At the DFT-LDA level, a substitutional Mg impurity at the Ga site (site 4 of 4) in Ga4Al2PSb5 [#156] (1 in 12) (remark: doubtful: it includes the strain energy of another functional's geometry) shows a substitution energy of 0.21 eV. At the HSE06 hybrid DFT level, Li substituting for Fe in FeB [Cmcm] (1 in 12) (remark: doubtful) shows a substitution energy of 0.66 eV. At the PET-OMat-S (machine-learned potential) level, In substituting for Sn in TiSnSe4 [P-1] (1 in 4) (remark: doubtful: it includes the strain energy of another functional's geometry) shows a substitution energy of 0.27 eV. At the DFT (PBEsol) level, a substitutional I impurity at the Te site in magnesium copper tin telluride (MgCu2SnTe4) [#111] (1 in 16) shows a substitution energy of -0.13 eV.